Calculated properties

According to r²SCAN with HSE06 band edges, a WRh3 contact to AlGaN2(10-10) (remark: this method failed its lab check) has an n-type barrier height of 2.21 eV and a p-type barrier height of 1.98 eV.

At the r²SCAN+rVV10 with HSE06 band edges level, a Hf3Al3C5(0001)/SrIn2P2(0001) Schottky contact (remark: this method failed a lab check: a barrier's change between two metals on one substrate) shows an n-type barrier height of 0.89 eV and a p-type barrier height of 0.11 eV.